Pb₂Hg₂Se₃Te (space group R3m, rhombohedral) by PET-OMAD-S (machine-learned potential) -> cell volume per atom 34.5 Å^3/atom
CdZn2S2Se (space group I-4m2) by AM05 -> theoretical electronic band gap 1.29 eV
SbRuO₃ (space group R3c, rhombohedral), using the SbCrO₃ cell parameters by PBEsol -> DOS near EF (about ±0.4 eV) 0.559 states/eV per atom, largest normal-mode wavenumber at the simulation cell's Brillouin-zone center 582.0 cm⁻¹
AlZn₃ (space group R3̄m, rhombohedral), (0001)-plane biaxial strain: -3% by PBEsol (remark: doubtful: the k-mesh, or the interpolation on it, may be too coarse) -> strain-induced change in total energy 3.104 meV atom⁻¹, half-trace of the in-plane stress tensor (compression negative) -0.960 GPa